Calculated properties

Within DFT-r2SCAN, intermetallic Y2NiRh3 in R-3m is found to have a shortest Ni–Rh distance of 2.57 Å and a shortest Y–Rh distance of 2.96 Å.
intermetallic Y3Zn9Sn2 in Immm was studied in DFT-r2SCAN, where its optical dielectric constant (real part, 633 nm) equals -3.3 and its ε2 at 633 nm equals 21.